Within r2SCAN+rVV10, polar o-Hf0.5Zr0.5O2 with 3.12% of the cations replaced by Sr and 1.56% of the O sites left vacant as compensation ((001) film at +1% biaxial strain, one quasi-random Zr16Hf15SrO63 cell) is found to have a Z*(Sr), mean of 2.64 e, a Z*(Hf), mean of 5.22 e, a Z*(Zr), mean of 5.29 e and a Z*(O), mean of -2.63 e.